Calculated properties

## P(010)/BeSiN$_{2}$(010)
r²SCAN+rVV10 results
work of separation: 0.41 J m-2
shortest nearest-neighbor distance across the interface: 2.57 Å
interface dipole Δ: -0.75 eV

## Gd$_{3}$NbO$_{7}$(010) on Gd$_{2}$Ti$_{2}$O$_{7}$(100)
r²SCAN+rVV10 with HSE06 band edges results
remark: 4f levels left out
valence band lineup (Gd$_{3}$NbO$_{7}$ measured from Gd$_{2}$Ti$_{2}$O$_{7}$): 0.68 eV
conduction band lineup (Gd$_{3}$NbO$_{7}$ measured from Gd$_{2}$Ti$_{2}$O$_{7}$): 0.45 eV

## CaI$_{2}$(0001)/rhombohedral InSe(0001)
r²SCAN+rVV10 results
work of separation: 0.15 J m-2
shortest nearest-neighbor distance across the interface: 3.81 Å
interface dipole Δ: -0.16 eV

## Cu$_{3}$TaS$_{4}$(110) on AlGaAs$_{2}$(112) [zincblende (110)]
r²SCAN+rVV10 with HSE06 band edges results
valence band lineup (Cu$_{3}$TaS$_{4}$ measured from AlGaAs$_{2}$): -0.72 eV
conduction band lineup (Cu$_{3}$TaS$_{4}$ measured from AlGaAs$_{2}$): 0.37 eV

## GaAs(110) on KO(110)
r²SCAN+rVV10 with HSE06 band edges results
valence band lineup (GaAs measured from KO): 0.24 eV
conduction band lineup (GaAs measured from KO): -2.69 eV

## hexagonal NbN(10$\bar{1}$0)/InGaAs$_{2}$(001) [zincblende (100)]
r²SCAN+rVV10 results
remark: this method failed a lab check: work of separation
work of separation: 0.82 J m-2

## largely disordered BeTa on an a-HfSiO$_{4}$ substrate, interfacial oxygen 2 nm⁻²
r²SCAN with HSE06 band edges results
remark: a learned potential made the glass; doubtful
p-type barrier height: 4.744 eV

## Gd$_{3}$Si$_{5}$ contact on GaN(0001)
r2SCAN results
areal energy density of the interface: 0.34 J m-2

## GaAs/Al0.9375Ga0.0625As on Al0.9375Ga0.0625As(001)
HSE06 + spin-orbit coupling results
conduction band lineup (Al$_{0.9375}$Ga$_{0.0625}$As measured from GaAs): 0.155 eV
valence band lineup (GaAs measured from Al$_{0.9375}$Ga$_{0.0625}$As): 0.564 eV
calculated band gap of GaAs: 1.271 eV
calculated band gap of Al$_{0.9375}$Ga$_{0.0625}$As: 1.990 eV

## SrSnO3/SrTiO3 on GdScO3(001)
a dielectric-dependent hybrid + spin-orbit coupling results
remark: this method failed a lab check: barrier for electrons
conduction band lineup (SrTiO$_{3}$ measured from SrSnO$_{3}$): -0.066 eV

## a-Si$_{0.9}$Ta$_{0.1}$O$_{1.76}$N$_{0.2}$/InAs heterojunction
dielectric-dependent PBE0 results
remark: a learned potential made the glass; this method failed its lab check
calculated E$_{g}$ of the dielectric: 8.014 eV

## monolayer MoTeS stacked on monolayer GaS
HSE06 with r²SCAN's spin-orbit shift results
calculated band gap of GaS: 3.297 eV
calculated band gap of MoTeS: 1.490 eV